Q: What does r2SCAN give for a defect pair of the Zn vacancy and Ag at the Zn position in zinc monoxide (ZnO) (most stable configuration of each charge state) (remark: not checked against measurements)?
A: The lowest principal value of the elastic dipole tensor for q = -2, EF = E_VBM (positive = expansive) is 0.0 eV, the middle principal elastic dipole moment at charge -2, Fermi level at VBM (sign convention: positive expands the crystal) is 4.0 eV and the maximum eigenvalue of the elastic dipole tensor Pij for q = -2 and EF = E_VBM (positive = expansive) is 6.4 eV.

Task: estimate the r2SCAN+rVV10 result for monolayer HfS₂ supported by a polar CuInP₂Se₆ monolayer (√3×√3/1×1 supercell, twist angle 30°, polar layer strained to match, its polarization pointing toward HfS₂, which is on its Cu side) (remark: not checked against measurements).
Answer: interlayer cohesive energy 17.82 meV/Å², vdW gap d_vdW (atomic plane to atomic plane) 3.170 Å, electrostatic potential step ΔV (upper minus lower vacuum) 0.272 V and charge transfer in electrons from the polar layer to HfS₂ 3.19 ×10¹² cm⁻²

Q: What does HSE06 on r2SCAN geometries give for a Ga atom (bonded to 4 O at 1.83 to 1.87 Å) in a-InGaZnO (In:Ga:Zn = 1:3:6) (pristine structure from quench run 5) (remark: such values missed their lab check; a learned potential made the glass)?
A: The nuclear quadrupole coupling constant C_Q of ⁷¹Ga is -13.4 MHz.

Task: estimate the HSE06 result for a defect pair of an interstitial Cu atom and N at the O position in monoclinic hafnium dioxide (charge -1, spin 1/2, on the O site with 4 Hf at a mean 2.20 Å, about C1 symmetry, nucleus: Hf with 7 O at 2.07 to 2.29 Å and 1 Cu at 2.68 Å, 2.68 Å from the atom with the most spin) (remark: hardly checked against measurements for such a metal; this charge is never the stable one; the orbital term is left out, and may be large; the isotropic part lacks core polarization).
Answer: isotropic component of the ¹⁷⁷Hf hyperfine tensor 37.7 MHz and axial part (A∥ − A_iso)/2 of the ¹⁷⁷Hf hyperfine tensor 8.23 MHz